First-principles data

Task: estimate the HISS result for an aluminum dangling bond with three N neighbours plus an added F atom, near the interface of Si₃N₄ grown on the polar faces of Al₀.₂₅Ga₀.₇₅N (0.7 Å inside Al₀.₂₅Ga₀.₇₅N from interface 1, where its (0001) metal face meets Si₃N₄) (remark: one site in one model; the site was built around H, so may be tight; a lower structure may be missing; not checked against measurements).
Answer: binding energy (positive if bound) relative to a free F atom (charge 0 before and after) 6.98 eV, binding energy (positive if bound) relative to a free F atom (Fermi level at the VBM of Al0.25Ga0.75N) 3.29 eV, binding energy (positive if bound) relative to a free F atom (Fermi level at mid-gap of Al0.25Ga0.75N) 5.59 eV and binding energy (positive if bound) relative to a free F atom (Fermi level at the CBM of Al0.25Ga0.75N) 6.98 eV